At the r2SCAN meta-GGA level, the Σ3 asymmetric tilt GB in fcc Cu, (77-5) plane of one grain facing (-1 -1 11) of the other, tilt axis [1-10] (remark: may depend on the cell's size) shows a largest interstitial void radius, measured to the nearest nucleus of 1.92 angstrom.